Task: estimate the r2SCAN with HSE06 band edges result for Y on Ba's site in BaWO4 (P21/c) (site 4e at 0.5 0.56 0.85, in the growth that favours it most) (remark: further charges may be stable).
Answer: defect formation energy with E_F halfway between the VBM and CBM -0.20 eV

Q: What does r²SCAN give for CaMg3Au (P21/m)?
A: The Au NQCC (absolute value) is 251 MHz and the max. NQR freq. (Au) is 129 MHz.

Q: What does r2SCAN+rVV10 give for Ba3SrS (Pm-3m)?
A: The plasma energy is 1.78 eV, the Fermi-surface rms average of v_F is 2.33 ×10⁵ m/s and the ρ_0 × λ is 38.7 ×10⁻¹⁶ Ω m².

Q: What does r2SCAN + spin-orbit coupling give for La3AsS6 (Cmc2_1)?
A: The σ/τ (undoped, 900 K) is 1.6e-05 ×10¹⁸ per Ω m s.

Q: What does r2SCAN+rVV10 give for tugarinovite-structured MoO2(−101) covered by TiN(001) (remark: this method failed its lab check)?
A: The contact angle is 76 °.

Q: What does GW (G₀W₀@r2SCAN) give for Al2VO5 (Cmcm)?
A: The theoretical band-gap energy is 1.1 eV.

Task: estimate the r²SCAN result for Ta2V2AuC3 (P6_3/mmc).
Answer: EFG V_zz (Ta) -2.11 ×10²¹ V/m², η_Q(Ta) 0.10, Ta NQCC (absolute value) 162 MHz and max. NQR freq. (Ta) 34.6 MHz

Q: What does r2SCAN+rVV10 give for La4SnP2 (Cmcm)?
A: The volume is 31 Å3/atom.

Q: What does r2SCAN+U give for MnOF2 (P2_1/c)?
A: The electron effective mass m_n* (density of states) is 8.2 m0, the effective density of states in the conduction band at room temperature is 5.9e+20 cm^-3, the energy separation to the next conduction band of the same spin is 0.05 eV, the hole eff. mass is 10 m0, the m_dh* is 13 m0 and the VB effective density of states at room temperature is 1.2e+21 cm^-3.

Q: What does r²SCAN give for RbLi4Cu3Cl12 (Im-3)?
A: The paramagnetic Curie–Weiss temperature is 8.1 K.

Task: estimate the r2SCAN + spin-orbit coupling result for MnHfBr6 (P-31c).
Answer: orbital magnetic moment of manganese with spins along c 0.014 μB and Mn orbital moment for magnetization along [1 −1 0] 0.012 μB

Q: What does r2SCAN + spin-orbit coupling give for LaTaVGe2 (I-4m2)?
A: The magnetocrystalline anisotropy constant is 0.59 MJ/m³ and the magneto-crystalline anisotropy energy E_MCA is 0.37 meV per magnetic atom.

Task: estimate the r2SCAN+U+rVV10 result for Fr2Fe2Cl7 (Cm).
Answer: modulus of the Cl atomic spin moment with SO coupling 0.11 μB

Q: What does r2SCAN with HSE06 band edges give for a nitrogen-for-oxygen substitution in double perovskite La2MgGeO6 (growth conditions giving the lowest defect formation energy)?
A: The E_form at the VBM (q = +2) is 0.23 eV.

Q: What does r²SCAN give for cubic double perovskite Sr2AlTaO6 (600 K)?
A: The lattice thermal conductivity (k_L) is 4.4 W m⁻¹ K⁻¹, the isotopically pure lattice thermal conductivity is 4.4 W m⁻¹ K⁻¹, the polycrystalline lattice thermal conductivity (100 nm grain size) is 4.1 W m⁻¹ K⁻¹, the lattice contribution to the thermal diffusivity is 1.3 mm²/s, the heat-capacity-weighted anharmonic phonon linewidth as a percentage of frequency is 4.7 and the third-order force as a percentage of the second-order force for classical thermal displacements is 17.

Task: estimate the GW (G₀W₀@r2SCAN) result for CoAsS (P2_13).
Answer: theoretical band-gap energy 1.4 eV
Measurements on CoAsS (cobaltite, Pca21) find a band gap of 0.5 eV.